Si dangling bond (backed by two C and one O) with added H near the interface of SiO2 on 3C-SiC(001), 0.8 Å into the 3C-SiC from interface 1 by HISS (remark: one site in one model; shallow levels aren't counted; a lower structure may be missing) -> stable charge across the gap of 3C-SiC 0.00 e